compound, case, functional, remark, orders of magnitude by which the uptake rate on Si3N4 exceeds that on SiO2 at 150 °C, orders of magnitude by which the uptake rate on Si3N4 exceeds that on SiO2 at 250 °C, orders of magnitude by which the uptake rate on Si3N4 exceeds that on SiO2 at 350 °C
amorphous Si3N4 film surface (4.3 NH2/nm² and 4.3 NH/nm²) against amorphous SiO2 film surface (4.1 OH/nm²), "initial uptake of HfCl4 after the inhibitor trimethoxy(propyl)silane (100 Pa; a layer with a one-molecule gap in each cell wherever it stays), precursor gas at 10 Pa", transition-state theory on optB88-vdW//r2SCAN+rVV10 (no better than guessing on published processes), "r2SCAN+rVV10 missed its lab check on sticking probabilities; first steps on ideal surfaces, not a film's selectivity; one patch of a glass that a learned potential made; the slab has a lower form; this approach missed its lab check on selectivity; uptake on Si3N4 may be too high", 0.0, 0.0, 0.0